DFT results

Crystal & Symmetry & Case & Functional & Hole mass (harmonic mean over directions) [m_e] \\
\hline
AlB$_5$N$_6$ & No. 155 & +1.6% uniaxial strain parallel to [11$\bar{2}$0] & PBE+D4 & 1.009 \\
half-Heusler BiCoZr & - & - & DFT (PBE) & 1.213 \\